Simulation summary

PBEsol on HSE06 geometries gives Si on C's site (charge 0; 2.0 Å into the 4H-SiC from the interface; nearest its centre are Si at 0.0 Å, C at 2.0 Å and Si at 2.2 Å) in a stack of heterostructure of SiO2 on 4H-SiC with (11-20) substrate orientation (remark: atoms' shifts narrowly missed their lab check; one small model of the interface) a defect-induced ΔEB(C 1s) (initial state, one atom 3.0 Å from the defect center, lower of 2 distinct values there) of -0.41 eV, an initial-state contribution to the defect-induced C 1s binding-energy shift ΔEB of an individual atom 3.0 Å from the defect center (algebraically higher of 2 distinct shifts at that distance) of -0.28 eV, a defect-induced ΔEB(Si 2p) (initial state, one atom 3.1 Å from the defect center, lower of 2 distinct values there) of -0.08 eV, an initial-state contribution to the defect-induced Si 2p binding-energy shift ΔEB of an individual atom 3.1 Å from the defect center (algebraically higher of 2 distinct shifts at that distance) of 0.42 eV, an initial-state C 1s binding energy shift due to the defect, for a single atom 3.1 Å from the defect centre of 0.12 eV and an initial-state Si 2p binding energy shift due to the defect, for a single atom 3.2 Å from the defect centre of 0.12 eV.